Computed values

Task: estimate the r2SCAN result for Al3K2RbF12 [R-3m].
Answer: shortest Al–F distance 1.74 angstrom, shortest K–F distance 2.60 angstrom and shortest Rb–F distance 2.69 angstrom

Q: What does r2SCAN+rVV10 give for In2AgNaS4 [I-4]?
A: The shortest In–S distance is 2.46 angstrom, the shortest Ag–S distance is 2.58 angstrom and the shortest Na–S distance is 2.68 angstrom.

Task: estimate the r2SCAN+rVV10 result for V7Te12 [C2/m].
Answer: shortest V–Te distance 2.70 angstrom

Task: estimate the r2SCAN result for Zn4MgY2 [C2/m].
Answer: d_NN(Zn–Zn) 2.47 angstrom, shortest Mg–Zn distance 2.65 angstrom and shortest Y–Zn distance 3.00 angstrom

Task: estimate the r2SCAN result for Sn6GaLa3 [Cmmm].
Answer: d_NN(Sn–Sn) 2.95 angstrom, shortest La–Ga distance 3.23 angstrom and shortest La–Sn distance 3.33 angstrom

Q: What does r2SCAN+rVV10 give for Cs2NaRhBr6 [P-3m1]?
A: The shortest Rh–Br distance is 2.52 angstrom, the shortest Na–Br distance is 2.83 angstrom and the shortest Cs–Br distance is 3.74 angstrom.

Q: What does r2SCAN give for GaCu5Sc6 [Cmmm]?
A: The shortest Sc–Cu distance is 2.78 angstrom and the shortest Sc–Ga distance is 2.85 angstrom.

Q: What does r2SCAN+rVV10 give for C30H40S8 [P-1]?
A: The shortest C–H distance is 1.08 angstrom, the d_NN(C–C) is 1.35 angstrom and the shortest C–S distance is 1.72 angstrom.

Q: What does r2SCAN give for Sn4Pd9Sr2 [P-3m1]?
A: The shortest Pd–Sn distance is 2.63 angstrom, the d_NN(Pd–Pd) is 2.66 angstrom and the shortest Sr–Pd distance is 3.16 angstrom.

Task: estimate the r2SCAN+U result for MnMgK2F6 [Fm-3m].
Answer: shortest Mg–F distance 1.98 angstrom, shortest Mn–F distance 2.10 angstrom and shortest K–F distance 2.89 angstrom

Task: estimate the r2SCAN result for Ga2EuSi2O8 [P-3].
Answer: shortest Si–O distance 1.58 angstrom, shortest Ga–O distance 1.78 angstrom and shortest Eu–O distance 2.57 angstrom

Q: What does r2SCAN+rVV10 give for Sn2YTlCl8 [P-1]?
A: The shortest Sn–Cl distance is 2.53 angstrom, the shortest Y–Cl distance is 2.62 angstrom and the shortest Tl–Cl distance is 3.13 angstrom.

Q: What does r2SCAN give for MoNpLi2O6 [R3]?
A: The shortest Mo–O distance is 1.86 angstrom, the shortest Li–O distance is 1.95 angstrom and the shortest Np–O distance is 2.16 angstrom.

Q: What does r2SCAN+rVV10 give for AuTe2Se [C2/m]?
A: The shortest Au–Te distance is 2.76 angstrom and the shortest Te–Se distance is 2.83 angstrom.

Q: What does r2SCAN give for Ti3GaC [C2/m]?
A: The shortest Ti–C distance is 2.10 angstrom and the d_NN(Ga–Ga) is 2.47 angstrom.

Task: estimate the r2SCAN+rVV10 result for C18H14O4S3 [P21].
Answer: shortest C–H distance 1.08 angstrom, d_NN(C–C) 1.33 angstrom, shortest O–S distance 1.45 angstrom and shortest C–S distance 1.70 angstrom

Q: What does r2SCAN give for IrRuCaP2 [I-4m2]?
A: The shortest Ir–P distance is 2.35 angstrom, the shortest Ru–P distance is 2.35 angstrom and the shortest Ca–P distance is 3.10 angstrom.

Task: estimate the r2SCAN result for Ag7Te3S [Cm].
Answer: shortest Ag–S distance 2.59 angstrom and shortest Ag–Te distance 2.76 angstrom

Task: estimate the r2SCAN result for ZnLa2N2 [I4/mmm].
Answer: shortest Zn–N distance 1.99 angstrom and shortest La–N distance 2.43 angstrom

Q: What does r2SCAN give for YAuZn [P63/mmc]?
A: The shortest Au–Zn distance is 2.61 angstrom and the shortest Y–Au distance is 3.14 angstrom.

Task: estimate the r2SCAN result for Zn3Cu9La [C2/m].
Answer: shortest Cu–Zn distance 2.42 angstrom, d_NN(Zn–Zn) 2.42 angstrom, d_NN(Cu–Cu) 2.45 angstrom and shortest La–Cu distance 3.10 angstrom

Q: What does r2SCAN give for AgBa5 [C2/m]?
A: The shortest Ba–Ag distance is 3.39 angstrom and the d_NN(Ba–Ba) is 4.05 angstrom.

Q: What does r2SCAN give for Cu2Fe2Sr3As4 [P2/c]?
A: The shortest Cu–As distance is 2.41 angstrom, the shortest Fe–As distance is 2.42 angstrom and the shortest Sr–As distance is 3.09 angstrom.

Task: estimate the r2SCAN result for Ru5FeY2B2 [P4/mbm].
Answer: shortest Ru–B distance 2.23 angstrom, shortest Fe–Ru distance 2.64 angstrom and shortest Y–B distance 2.70 angstrom